Computed values

transition-state theory on rev-vdW-DF2//r²SCAN+rVV10 (no better than guessing on published processes) gives the initial uptake of AsH3 with no inhibitor on Si(100) (bare, buckled dimers, p(2×2)) vs. Al₂O₃ (amorphous, 7.2 OH nm⁻²) (precursor partial pressure 10 Pa) (remark: this method missed its lab check on sticking probabilities; first steps on ideal surfaces, not a film's selectivity; one patch of a glass that a learned potential made; the limits are for a further step that takes 1 s or no time; the slab has a lower form; this approach missed its lab check on selectivity; uptake on Al2O3 may be too low) a lower bound on log10 of the ratio of the uptake rate on bare Si to that on Al₂O₃ at 400 °C of 7.8, a lower bound on log10 of the ratio of the uptake rate on bare Si to that on Al₂O₃ at 500 °C of 5.0, a lower bound on log10 of the ratio of the uptake rate on bare Si to that on Al₂O₃ at 600 °C of 2.9, a log10 uptake rate ratio (bare Si/Al₂O₃, 400 °C, upper bound) of 16.9, a log10 uptake rate ratio (bare Si/Al₂O₃, 500 °C, upper bound) of 16.6 and a log10 uptake rate ratio (bare Si/Al₂O₃, 600 °C, upper bound) of 16.3.